{"compound": "clean adatom-covered Si(111)-(2×2) surface", "system": "reaction SiH3CH3(g) → SiH2CH3* + H* (dissociative adsorption; SiH2CH3 goes to the Si rest atom and H to the Si adatom) at an adatom and the nearest rest atom (bare Si and bare Si), 1.54 nm² cell", "method": "r2SCAN+rVV10", "length of the new Si-Si bond in the product [Å]": 2.35, "length of the new H-Si bond in the product [Å]": 1.50}